Calculated properties

formula, symmetry, system, method, E_f [eV per atom], lab value
Ba2CaRuSb3, "P3m1, No. 156", -, DFT (r2SCAN), -0.91, -
Te7Ti3, "C2/m, No. 12", -, r2SCAN+rVV10, -0.74, -
CaCu5-type Co5La, -, -, DFT (r2SCAN), 0.04, -
NiSe6SnY2, "P2_1/m, No. 11", -, r2SCAN+rVV10, -1.22, -
Ag2Zn, "I4/mmm, No. 139", no spin, r2SCAN+rVV10, -0.03, -
Co3MoNi3, "P2_1/m, No. 11", -, DFT (r2SCAN), -0.01, -
AlB2Ir5Zr2, "P4/mbm, No. 127", -, DFT (r2SCAN), -0.90, -
BrHOSn, "P3_1, No. 144", -, r2SCAN+rVV10, -1.03, -
InSi6, Cmmm, -, DFT (r2SCAN), 0.02, -
AcTe2Tl, "Fm-3m, No. 225", -, r2SCAN+rVV10, -1.26, -
AsB6K2Si, "R-3m, No. 166", -, DFT (r2SCAN), -0.15, -
CuAsSe2, P3m1, -, r2SCAN+rVV10, -0.10, "CuAsSe2 (phase not stated): formation enthalpy = -73.8 kJ/mol (298 K, EMF)"
Al3IrMo, "Cmcm, No. 63", -, DFT (r2SCAN), -0.50, -
Li6Mn2N2OS, "P4mm, No. 99", -, DFT (r2SCAN), -1.07, -
Au2GeMgS4, "P-42c, No. 112", -, DFT (r2SCAN), -0.55, -
CoI7TiY, "C2, No. 5", -, r2SCAN+U+rVV10, -0.88, -
BaO4S, "F-43m, No. 216", -, DFT (r2SCAN), -2.30, BaO4S (Pnma): formation enthalpy = -1473.2 kJ/mol (298 K)
NO2, "P-1, No. 2", -, rev-vdW-DF2, -0.18, -
Fe2MgTi4, "I4/mmm, No. 139", -, DFT (r2SCAN), 0.07, -
S5SiTi2, "P-1, No. 2", -, r2SCAN+rVV10, -1.27, -
MnNiAl, Imma, -, DFT (r2SCAN), -0.41, -
hexagonal WC, P-6m2, -, DFT (r2SCAN), -0.18, "formation enthalpy = -41 kJ/mol (simple hexagonal metal sublattice, 298 K)"
Cu2HfRu5, "Pma2, No. 28", -, DFT (r2SCAN), -0.14, -
BaO2Pb, "C2/c, No. 15", -, r2SCANh, -2.02, -
NiAs-type MnSe, -, -, DFT (r2SCAN), -0.93, MnSe (Fm-3m): formation enthalpy = -154.9 kJ/mol
GaNiO3, "P2_1/m, No. 11", -, r2SCAN+U, -1.58, -
MgO4SnZr, "P2_1/c, No. 14", -, r2SCAN+rVV10, -2.82, -
CNi2, "Pnnm, No. 58", -, DFT (r2SCAN), 0.17, -
Co3Mn4Ni, "P4/mmm, No. 123", -, DFT (r2SCAN), -0.11, -
MgSe3Zr, "P2_1/m, No. 11", -, r2SCAN+rVV10, -1.52, -
B2FeNb, "Pnma, No. 62", -, DFT (PBEsol), -0.67, -
BiLa3S3, "R3c, No. 161", -, r2SCAN+rVV10, -2.13, -